cubic MgO (magnesium oxide) (space group Fm-3m), substitutional Pd on the Mg site, charge 0, spin 1, about Oh symmetry, nucleus: Pd with 6 O at 2.20 Å, part of the defect and with the most spin | HSE06 hybrid DFT (remark: transition-metal guests' couplings missed their lab check; the orbital term is left out, and may be large) | dipolar ¹⁰⁵Pd hyperfine coupling constant T (A∥ = A_iso + 2T) 0.00 MHz